Simulation summary

LDA predicts that YAgTeS [#35] (remark: doubtful: it includes the strain energy of another functional's geometry) has an energy of mixing ΔE_mix (reference states: YAgS2 and YAgTe2, both in space group P-421m) of 31.16 meV atom⁻¹.